Computed values

[PBE0-D3(BJ)] gaseous [FeI2]2 (remark: a ground state's spin is unsure): shortest Fe-I bond in the coordination sphere of the central atom = 2.467 Å, r_max(Fe–I), central atom to ligand = 2.624 Å, intrinsic atomic orbital charge on the central Fe = 0.99 e, net Bader charge on the Fe center = 0.97 e, M···M distance (M = central atom) = 3.167 Å
[ωB97X-D3(BJ)] gaseous FeI3⁺, quintet, rearranged, cation of: iron triiodide: d_min(Fe–I) = 2.396 Å
[ωB97X-D3(BJ)] gaseous FeI2(CO)4⁺, doublet, rearranged, cation of: tetracarbonyldiiodoiron: d_min(Fe–I) = 2.571 Å, d_min(Fe–C) = 1.852 Å